First-principles data

r2SCAN meta-GGA gives interstitial H in Nb6SbTe [Pm-3] (remark: in a cell of 8 atoms) a binding energy for single-H insertion of -0.02 eV and a ΔV on adding one H atom of 3.1 Å^3.

r2SCAN meta-GGA predicts that an interstitial H atom in BeHfSi [P6₃/mmc, no. 194] has a binding energy for single-H insertion of -0.67 eV, a ΔV on adding one H atom of 1.1 Å^3 and a total magnetic moment of the cell with one extra H atom relative to the pristine cell of 0.00 μB.

r2SCAN meta-GGA predicts that an interstitial H atom in β-YPS has a binding energy for single-H insertion of -2.45 eV, a ΔV on adding one H atom of 1.9 Å^3 and a total magnetic moment of the cell with one extra H atom relative to the pristine cell of 1 μB.

r2SCAN meta-GGA predicts that interstitial H in YZr11N16 [Pm] has a binding energy for single-H insertion of 1.19 eV, a ΔV on adding one H atom of 2.6 Å^3 and a total magnetic moment of the cell with one extra H atom relative to the pristine cell of 0.00 μB.

r2SCAN+U predicts that an interstitial H atom in Al₃O₆V [R3, no. 146] has a binding energy for single-H insertion of -1.69 eV, a ΔV on adding one H atom of 5.1 Å^3 and a total magnetic moment of the cell with one extra H atom relative to the pristine cell of 1 μB.

r2SCAN meta-GGA gives an interstitial H atom in Ni₂₃Y₆ [P3m1, no. 156] a binding energy for single-H insertion of 0.58 eV, a ΔV on adding one H atom of 1.1 Å^3 and a total magnetic moment of the cell with one extra H atom relative to the pristine cell of -0.56 μB.

r2SCAN meta-GGA gives interstitial H in Zn5InTe6 [R3m] a binding energy for single-H insertion of -0.71 eV, a ΔV on adding one H atom of 17.1 Å^3 and a total magnetic moment of the cell with one extra H atom relative to the pristine cell of 0.00 μB.

r2SCAN meta-GGA predicts that interstitial H in SmCuAl3 [P4/nmm] (remark: 4f moments left out) has a binding energy for single-H insertion of 0.79 eV, a ΔV on adding one H atom of -1.3 Å^3 and a total magnetic moment of the cell with one extra H atom relative to the pristine cell of -0.93 μB.

r2SCAN meta-GGA gives an interstitial H atom in Co₁₅Fe₈Ti₈ [F-43m, no. 216] a binding energy for single-H insertion of 0.32 eV, a ΔV on adding one H atom of 1.8 Å^3, a total magnetic moment of the cell with one extra H atom relative to the pristine cell of 0.79 μB and a net moment loss −ΔM on addition of one H atom of -0.79 μB.

DFT (PBEsol) gives an interstitial H atom in Cr₄N₅Zr [I4/m, no. 87] a binding energy for single-H insertion of -1.80 eV, a ΔV on adding one H atom of 3.1 Å^3 and a total magnetic moment of the cell with one extra H atom relative to the pristine cell of 0.44 μB.

r2SCAN meta-GGA predicts that an interstitial H atom in GaLa₂Pd [Amm2, no. 38] has a binding energy for single-H insertion of 0.91 eV, a ΔV on adding one H atom of -0.3 Å^3 and a total magnetic moment of the cell with one extra H atom relative to the pristine cell of 0.00 μB.

r2SCAN meta-GGA predicts that an interstitial H atom in Lu₂NiSn₆ [Cmmm, no. 65] (remark: in a cell of 18 atoms) has a binding energy for single-H insertion of -0.33 eV and a ΔV on adding one H atom of 3.6 Å^3.

r2SCAN meta-GGA predicts that an interstitial H atom in Hf₁₁N₄₀TaZn₁₉Zr₈ [Cm, no. 8] has a binding energy for single-H insertion of 2.24 eV, a ΔV on adding one H atom of 0.6 Å^3 and a total magnetic moment of the cell with one extra H atom relative to the pristine cell of 0.00 μB.

r2SCAN meta-GGA predicts that an interstitial H atom in eta2-AlCu [C2/m, no. 12] has a binding energy for single-H insertion of -0.71 eV, a ΔV on adding one H atom of 4.4 Å^3 and a total magnetic moment of the cell with one extra H atom relative to the pristine cell of 0.00 μB.

r2SCAN meta-GGA predicts that an interstitial H atom in HgK₃Pd₈ [P3m1, no. 156] has a binding energy for single-H insertion of 0.61 eV, a ΔV on adding one H atom of 8.3 Å^3 and a total magnetic moment of the cell with one extra H atom relative to the pristine cell of 0.00 μB.

r2SCAN meta-GGA gives an interstitial H atom in ReSi₁₀W₄ [I4/mmm, no. 139] a binding energy for single-H insertion of -1.67 eV, a ΔV on adding one H atom of 4.5 Å^3 and a total magnetic moment of the cell with one extra H atom relative to the pristine cell of 0.00 μB.

r2SCAN meta-GGA gives interstitial H in Zn19Zr19NbN40 [Cm] a binding energy for single-H insertion of 2.17 eV, a ΔV on adding one H atom of 0.5 Å^3 and a total magnetic moment of the cell with one extra H atom relative to the pristine cell of 0.00 μB.

r2SCAN meta-GGA gives an interstitial H atom in B₂GeMn₅ [I4/mcm, no. 140] (remark: in a cell of 16 atoms) a binding energy for single-H insertion of 0.14 eV and a ΔV on adding one H atom of -0.1 Å^3.

r2SCAN meta-GGA gives an interstitial H atom in NiPd₅ [P4/mmm, no. 123] a binding energy for single-H insertion of 0.15 eV and a ΔV on adding one H atom of 4.9 Å^3.

r2SCAN meta-GGA predicts that an interstitial H atom in AsSiTa [P4/nmm, no. 129] has a binding energy for single-H insertion of -1.34 eV, a ΔV on adding one H atom of 6.8 Å^3 and a total magnetic moment of the cell with one extra H atom relative to the pristine cell of 0.00 μB.

r2SCAN meta-GGA gives interstitial H in Cu3In2 [P-3m1] a binding energy for single-H insertion of -0.51 eV, a ΔV on adding one H atom of 4.7 Å^3 and a total magnetic moment of the cell with one extra H atom relative to the pristine cell of 0.00 μB.

r2SCAN meta-GGA predicts that an interstitial H atom in As₃₆Co₁₀Fe₂K₃ [P-3, no. 147] has a binding energy for single-H insertion of -1.07 eV, a ΔV on adding one H atom of 5.4 Å^3 and a total magnetic moment of the cell with one extra H atom relative to the pristine cell of 1.96 μB.

BEEF-vdW predicts that an interstitial H atom in La₂Pd [C2/m, no. 12] has a binding energy for single-H insertion of 0.81 eV, a ΔV on adding one H atom of 6.0 Å^3 and a total magnetic moment of the cell with one extra H atom relative to the pristine cell of 0.00 μB.

r2SCAN meta-GGA predicts that interstitial H in NiGaGe [F-43m] has a binding energy for single-H insertion of -0.92 eV, a ΔV on adding one H atom of 4.4 Å^3 and a total magnetic moment of the cell with one extra H atom relative to the pristine cell of 0.00 μB.